Simulation summary

With HSE06@PBE, we obtain for orthorhombic Pb2ZrSnO6 (Pmm2) (biaxial ε∥ = +3.6%, (010) plane) a computed smallest direct gap of 3.337 eV.
With DFT-r2SCAN, we obtain for FeIr2Sn3 (Cmmm) (on the lattice of FeCo2Sn3) a computed band gap of 0.00 eV.
Calculations on NaHZnP2O7 (P-1) (-3% uniaxial strain along [100]) with DFT-PBE yield a longest distance from Na to its first shell of neighbours of 2.864 Å and a mean transverse strain of 1.377 %.
Calculations on trigonal W2Mo2S3Se5 (P3m1) (biaxial ε∥ = -1.6%, (0001) plane) with GFN1-xTB (tight binding) yield a volume of 17.9 Å³/atom.